Simulation summary

PBEsol gives WMoRu5Co [Amm2] a near-Fermi-level density of states (DOS, window half-width ≈ 0.4 eV) of 0.905 states/eV per atom.

HSE06 gives ZrPbO4 [I41md, #109] a mean atomic volume of 13.3 A^3/atom.

sX-LDA predicts that LiScI4 [C2/m, #12] has a calculated lowest direct band-gap energy E_dir of 2.344 eV.

SevenNet-l3i5+D3(BJ) (machine-learned potential) gives ThZrN2I2 [P4mm] a mean atomic volume of 24.0 A^3/atom.

HSE06 predicts that a K substitutional on Cs in CsAuNH3 [C2/c, #15] (site fraction 1/8) has a calculated widest band gap in the vicinity of the Fermi level of 0.892 eV and a calculated occupied-unoccupied gap of 0.892 eV.

r2SCAN+D3(BJ) predicts that an atomically thin sheet of Pt3TeS2Se3 [Cm, #8] (N = 2 layers) has a cleavage energy E_cl of 0.46 J m-2.

SevenNet-0 (machine-learned potential) predicts that Sr4CaBi2O2 [P4/mmm] has a bulk modulus B of 39 GPa.

r²SCAN gives the (10-11) surface of Mo6Ni7 [R-3m] (8.0 Å film) an average nearest-neighbour interatomic distance of 2.419 Å, a slab thickness d between the centres of the outermost atoms of 7.376 Å and a shortest nearest-neighbor distance of 2.314 Å.

MS0 predicts that a neutral Hg vacancy in Pd5HgP [P4/mmm] (28-atom cell) has a near-Fermi-level density of states (DOS, window half-width ≈ 0.4 eV) of 0.591 states/eV per atom.

HSE06 predicts that a Cr substitutional on Ge in kesterite-type Cu2ZnGeTe4 (site fraction 1/4) (remark: doubtful: the moment doesn't fit the electron count, so bands are partly filled on this k-mesh) has a calculated occupied-unoccupied gap of 0.000 eV, a M_tot per cell of 2.75 Bohr magnetons and a largest atomic spin magnetic moment of 3.506 Bohr magnetons.

HSE06+D3(BJ) gives Zr3VTe8 [R-3m, #166] a largest atomic spin magnetic moment of 1.917 Bohr magnetons.

PBEsol predicts that Ti2V2C3 [C2/m] has a near-Fermi-level density of states (DOS, window half-width ≈ 0.4 eV) of 0.431 states/eV per atom.